Compound	System	Theory	Remark	Initial-state Zn 1s binding energy relative to the average for zinc in the defect-free film [eV]	Initial-state Zn 1s core-level binding energy shift relative to the same atom in the defect-free structure [eV]
InGaZnO4 (amorphous, low density, 5.53 g/cm³)	Zn atom (neighbours O at 1.84, 1.93 and 1.95 Å; nearest metal In at 3.05 Å; 2.24 Å from the defect) at an O vacancy (charge +2; the missing O was bonded to 2 In, 1 Ga and 1 Zn; nearest metals Zn at 2.2 Å, In at 2.5 Å, In at 2.6 Å, Ga at 3.0 Å and Ga at 3.3 Å)	DFT (r2SCAN)	not checked against measurements; a learned potential made the glass; includes a lasting rearrangement of the glass; without the cell's charged background, about 0.2 eV higher per unit of positive charge; with the core hole its sign may differ	1.04	1.01